Computed values

* ordered Sc0.5Ga0.5N (R-3m), ε_biax = -1% in the (0001) plane: PBEsol transverse speed of sound in a polycrystal 4.429 km/s, elastic Debye temperature 680.3 K
* Mg6BiAs3 (Cm): PET-OMAD-S (machine-learned potential) transverse speed of sound in a polycrystal 2.108 km/s, elastic Debye temperature 247.6 K